crystal & symmetry & method & result \\
\hline
monoclinic Nb$_{2}$O$_{3}$I$_{4}$ & P2$_{1}$/m & r2SCAN+rVV10 & inter-chain binding energy per unit length 259 meV/Å; interchain E$_{b}$ (no vdW correction) 43 meV/Å \\
W2Br3Cl3 & P-62m & r2SCAN+U+rVV10 & inter-chain binding energy per unit length 117 meV/Å; interchain E$_{b}$ (no vdW correction) 21 meV/Å \\
orthorhombic RuOF$_{3}$ & Immm & r2SCAN & inter-chain binding energy per unit length 63 meV/Å \\
demicheleite-(Cl) (bismuth sulfochloride) & - & r2SCAN+rVV10 & inter-chain binding energy per unit length 330 meV/Å; interchain E$_{b}$ (no vdW correction) 182 meV/Å \\
orthorhombic SnHfS$_{3}$ & Pnma & r2SCAN+rVV10 & inter-chain binding energy per unit length 395 meV/Å \\